Computed values

Q: What does r²SCAN on HSE06 geometries give for the F_O-Va_O associate in ferroelectric orthorhombic HfO₂ (charge 0, spin 1/2, on the O site with 3 Hf at a mean 2.10 Å and the O site with 4 Hf at a mean 2.18 Å, about C1 symmetry, nucleus: Hf with 5 O at 2.05 to 2.33 Å and 1 F at 2.33 Å, with the most spin) (remark: the electron may be partly the host's own)?
A: The spin-up minus spin-down electron count in the atom's Voronoi cell is 0.235 electrons.

Q: What does PBEsol on HSE06 geometries give for the Be_Si-S_C associate in 4H-SiC (space group P6₃mc) (4H polytype, charge +1, spin 1/2, on the hexagonal site of Si and the quasi-cubic site of C, about C1 symmetry, nucleus: Si with 4 C at 1.87 to 1.89 Å, 1.87 Å from the atom with the most spin, the higher in isotropic coupling's size of 2 such)?
A: The spin-up minus spin-down electron count in the atom's Voronoi cell is 0.006 electrons.